- cubic iridium (Ir) in Fm-3m, (111) cleavage through a layer of substitutional Ca on Ir sites, calcium sheet concentration 3.91/nm², equivalent to 1 in every 4 primitive planar cells, neutral supercell, split at an interlayer distance of 2.22 Å: r²SCAN (remark: this method missed its lab check) change in relaxed ideal work of fracture per Ca atom (energy at the new surface minus that in the bulk, negative if embrittling) -2.12 eV, relative change in relaxed W_sep vs. the pure crystal -26.3 %